Calculated properties

YSc2InN4 [Cm, #8], ε_[100] = +1.5%, uniaxial; PBE; hole mass (harmonic mean over directions) 0.424 m_e